Calculations on Sr2Ca2BiSbO (I4mm) with r2SCAN + SOC (remark: The undoped crystal's own electrons and holes change the coefficient by 10 μV/K or more up to 10¹⁸ per cm³ at 900 K, and the second set's often at heavier doping and lower temperature too. Those values hang on the gap, and on giving electrons and holes the same relaxation time. r2SCAN usually makes a gap too narrow. HSE06 gives these bands a gap of 0.90 eV) yield an undoped electrical conductivity over relaxation time along the a axis at 600 K of 0.0043 ×10¹⁸ per Ω m s, an undoped electrical conductivity over relaxation time along the a axis at 900 K of 0.079 ×10¹⁸ per Ω m s, an undoped conductivity σ along lattice vector c divided by scattering time τ at 600 K of 0.00056 ×10¹⁸ per Ω m s and an undoped conductivity σ along lattice vector c divided by scattering time τ at 900 K of 0.012 ×10¹⁸ per Ω m s.